Simulation summary

We ran HSE06 on AgZn$_2$GaS$_4$ in I$\bar{4}$2m, #121 and found that its calculated minimum vertical gap between the valence and conduction bands is 2.72 eV and its calculated band gap with SOC is 2.71 eV.

When KNaTeO3 in P-3 is calculated with HSE06, the calculated minimum vertical gap between the valence and conduction bands is 5.05 eV, the calculated band gap with SOC is 4.76 eV, the ρ is 3.56 g cm⁻³ and the decomposition energy ΔE$_d$ (compound minus competing phases) is 38 meV per atom.

We ran HSE06 on Y4Te2SeS4 in C2/m and found that its calculated minimum vertical gap between the valence and conduction bands is 2.39 eV and its calculated band gap with SOC is 2.10 eV.

We ran HSE06 on CdBeTe$_2$ in I$\bar{4}$2d, #122 and found that its calculated minimum vertical gap between the valence and conduction bands is 2.66 eV.

When Be2SnGeP4 in I-4 is calculated with r2SCANh, the calculated minimum vertical gap between the valence and conduction bands is 1.92 eV, the calculated band gap with SOC is 1.63 eV, the ρ is 3.72 g cm⁻³ and the decomposition energy ΔE$_d$ (compound minus competing phases) is 15 meV per atom.

We ran HSE06 on CuGeAsS in Pca2$_1$, #29 and found that its calculated minimum vertical gap between the valence and conduction bands is 1.24 eV, its calculated band gap with SOC is 1.12 eV, its ρ is 4.96 g cm⁻³ and its decomposition energy ΔE$_d$ (compound minus competing phases) is 21 meV per atom.

When CuMgInTe$_3$ in I$\bar{4}$2d, #122 is calculated with HSE06, the calculated minimum vertical gap between the valence and conduction bands is 1.50 eV.

We ran HSE06 on SbTeI in C2/m, #12 and found that its calculated minimum vertical gap between the valence and conduction bands is 1.54 eV and its calculated band gap with SOC is 1.04 eV. Experimentally, SbTeI (phase not stated) has an optical gap of 1.25 eV (along c, E parallel to c).

We ran r2SCANh on Ag$_2$O$_3$ in Fdd2, #43 and found that its calculated minimum vertical gap between the valence and conduction bands is 1.73 eV, its calculated band gap with SOC is 1.50 eV, its ρ is 7.05 g cm⁻³ and its decomposition energy ΔE$_d$ (compound minus competing phases) is 163 meV per atom. Experimentally, it has a density of 7.084 g/cm³.

We ran HSE06 on AgTiF$_6$ in P$\bar{1}$, #2 and found that its calculated minimum vertical gap between the valence and conduction bands is 3.08 eV, its ρ is 3.55 g cm⁻³ and its decomposition energy ΔE$_d$ (compound minus competing phases) is -22 meV per atom.

When DySnSbO$_6$ in P312, #149 is calculated with HSE06 (remark: 4f levels left out), the calculated minimum vertical gap between the valence and conduction bands is 5.17 eV and the calculated band gap with SOC is 5.00 eV.

When monoclinic Ga$_2$S$_3$ is calculated with HSE06, the calculated minimum vertical gap between the valence and conduction bands is 2.98 eV. In experiments on Ga2S3 (Cc), the band gap is 3.4 eV.

When InO in I4/mmm, #139 is calculated with HSE06, the calculated minimum vertical gap between the valence and conduction bands is 1.64 eV.

When TlSeS in C2, #5 is calculated with HSE06, the calculated minimum vertical gap between the valence and conduction bands is 1.14 eV.

When Ca3ZnO4 in P4/mmm is calculated with r2SCANh, the calculated minimum vertical gap between the valence and conduction bands is 4.18 eV, the ρ is 4.06 g cm⁻³ and the decomposition energy ΔE$_d$ (compound minus competing phases) is 86 meV per atom.

When Y$_2$HfS$_5$ in Pnma, #62 is calculated with HSE06, the calculated minimum vertical gap between the valence and conduction bands is 2.03 eV.

We ran HSE06 on Hg$_3$ZrSe$_2$Cl$_6$ in P2$_1$/c, #14 and found that its calculated minimum vertical gap between the valence and conduction bands is 4.03 eV.

When HfSnO$_4$ in Cmmm, #65 is calculated with r²SCAN, the calculated minimum vertical gap between the valence and conduction bands is 3.07 eV.

We ran HSE06 on La$_2$W$_3$O$_{12}$ in C2/c, #15 and found that its calculated minimum vertical gap between the valence and conduction bands is 5.43 eV.

We ran HSE06 on CsLiZnS2 in I-4m2 and found that its calculated minimum vertical gap between the valence and conduction bands is 3.70 eV, its ρ is 3.82 g cm⁻³ and its decomposition energy ΔE$_d$ (compound minus competing phases) is -38 meV per atom.

We ran HSE06 on YCuW₂O₈ in P2/c, monoclinic and found that its calculated minimum vertical gap between the valence and conduction bands is 2.62 eV, its calculated band gap with SOC is 2.42 eV, its ρ is 7.21 g cm⁻³ and its decomposition energy ΔE$_d$ (compound minus competing phases) is 48 meV per atom.

We ran PBE0 on corundum-type In$_2$O$_3$ and found that its calculated minimum vertical gap between the valence and conduction bands is 3.47 eV, its ρ is 7.28 g cm⁻³ and its decomposition energy ΔE$_d$ (compound minus competing phases) is 26 meV per atom. Experimentally, it has a density of 7.31 g/cm³ (rhombohedral). Experimentally, In2O3 (Ia-3) has a band gap of 2.6 eV.

When Cu2CdSiSe4 in Pc is calculated with HSE06, the calculated minimum vertical gap between the valence and conduction bands is 1.69 eV.

We ran r2SCAN+rVV10 on CuCdAlS$_3$ in C222, #21 and found that its calculated minimum vertical gap between the valence and conduction bands is 1.44 eV.